1. LaHfPO6 in P312, trigonal, lattice parameters set to LaHfSbO6 values: HSE12s m_e* 0.55 m0
2. SrPdBr6 (strontium palladium bromide) in R-3, rhombohedral: MS0 m_e* 1.89 m0
3. Zr3Pt4Sb4 (zirconium platinum antimonide) in I-42m, tetragonal: r2SCAN meta-GGA m_e* 0.41 m0
4. BaMg2O3 (barium magnesium oxide) in Immm, orthorhombic: TM m_e* 0.55 m0
5. Pb6S2SeTe3 in C2/m, monoclinic: r2SCAN meta-GGA (remark: doubtful) m_e* 0.16 m0
6. CdSnO3 in R-3, at 10 GPa: DFT (PBEsol) m_e* 0.19 m0
7. SrCaS4 (strontium calcium sulfide) in C2/m, monoclinic: PBEsol+D3(BJ) (remark: doubtful) m_e* 0.35 m0
8. SnWO5 in C2: DFT-LDA m_e* 1.21 m0